Computed values

gadolinium-doped Hf0.5Zr0.5O2 in the polar Pca2_1 phase, Gd on 12.5% of cation sites with compensating V_O on 3.12% of O sites, (001) film, biaxial strain ε = -2%, one quasi-random cation arrangement in a Hf14Zr14Gd4O62 cell by DFT-r2SCAN (remark: not checked against measurements) => ⟨ε^S⟩, static relative permittivity 23.2, εzz^S (static, z along the film normal) 26.7, ⟨ε∞⟩ 4.75, εaa(0) at fixed strain, a being the long axis 20.0, constant-strain static dielectric constant, b-axis component 22.8, static dielectric constant along the polar c axis at fixed strain 26.7
surface-bound atomic carbon on ruthenium (0001), 1.7 carbon atoms per square nanometre, energetically most favourable site by rev-vdW-DF2 => z(C) − z(top atoms of clean surface) 1.06 Å, minimum C–Ru interatomic distance 1.93 Å, atoms-in-molecules (AIM) charge of carbon -0.58 e
ferroelectric Pca2_1 HfO2(001) film sandwiched between Ti-terminated TiN(111) electrodes under short-circuit conditions, single-domain slab with 6 cation planes, rock-salt-structured TiN strained to match it, abrupt contacts, P = 0 for cubic fluorite by r²SCAN+rVV10 (remark: the same calculation in HSE06 missed its lab check; the film is so thin that its interfaces distort its middle) => electron SBH at the interface on the tail side of the polarization vector 1.12 eV, electron Schottky barrier height with polarization pointing toward the interface 1.20 eV, hole barrier height for polarization directed away from the interface 3.83 eV, hole SBH at the interface on the head side of the polarization vector 3.75 eV
Al7BN8 (space group Cm), Si on B's site, an ordered alloy by DFT-HSE06 (remark: this charge state isn't settled) => closest silicon–nitrogen distance, charge state +1 1.78 Å, Si displacement from the ideal lattice site, charge state +1 0.04 Å, closest silicon–nitrogen distance, charge state -1 1.76 Å, Si displacement from the ideal lattice site, charge state -1 0.07 Å
the reaction C2H5* → CH3CH* + H* on Si-terminated tetragonal WSi2(112) by RPBE//rev-vdW-DF2 (remark: not checked against measurements; the surface itself rearranges) => reaction energy with each species adsorbed separately 0.57 eV
4H-SiC, V_C–As_Si pair, 4H polytype, charge 0, spin 1/2, on the hexagonal site of Si and the quasi-cubic site of C, about Cs symmetry, nucleus: Si with 4 C at 1.88 to 1.90 Å, 3.06 Å from the atom with the most spin, mean of 2 alike by DFT-HSE06 (remark: the isotropic part lacks core polarization) => ²⁹Si HFC Axx (principal value of smallest magnitude) -25.3 MHz, intermediate-magnitude principal value of the ²⁹Si hyperfine tensor -25.4 MHz, largest-magnitude principal component of A(²⁹Si) -33.9 MHz
AlN, Bi incorporated on the Al sublattice, q = +2, defect density 1×10²⁰ cm⁻³, RTA at 300 K, without phonon-carrier scattering by HSE06 (partly with r²SCAN force constants) + T-matrix and Boltzmann transport (remark: the same calculation in r2SCAN missed its lab check on dopants that give free carriers; the defect's scattering is probably a little low; from a small supercell, whose images affect the defect strongly) => ν at 50% cumulative κL 6.8 THz, phonon mean free path (MFP) at which cumulative κ reaches 50% of the total 49 nm
SiO2(101) (α-cristobalite, single SiOH: 4.9 nm⁻²), Cl atom (in C2H5Cl3Ta; bonded to Ta; accepting an H bond from O; one of 3 alike) of the adsorbed product of the step O-TaCl4* + BEt3 → O-TaEtCl3* + BEt2Cl (earlier: TaCl5 binds at O-H and loses Cl as HCl), adsorbed at a surface density of 0.61 × 10¹⁴ per cm² by r²SCAN ΔSCF on r²SCAN+rVV10 geometries (remark: its lab check passed, but had no case like this; the product may have lower forms) => Cl 2p3/2 binding energy (referenced to the vacuum level of the adsorbate-free surface, calibrated to one measured line) 204.93 eV